Calculated properties

We ran HSE06 hybrid DFT on a silicon–silicon defect pair (SiHf–SiHf) in monoclinic HfO$_2$ (P2$_1$/c) (lowest-energy configuration for each charge state) (remark: the supercell may bias an open shell's anisotropy; not checked against measurements) and found that its lowest eigenvalue of the elastic dipole tensor in charge state +1, with the Fermi level at the VBM (positive for lattice expansion) is -14.9 eV, its intermediate principal value of the elastic dipole tensor (positive = expansive) for charge state +1, Fermi level at the VBM is -3.1 eV and its P$_1$ in the +1 charge state for E$_F$ = E$_v$ (elastic dipole principal values ordered P$_1$ ≥ P$_2$ ≥ P$_3$, positive for dilatation of the crystal) is 4.2 eV.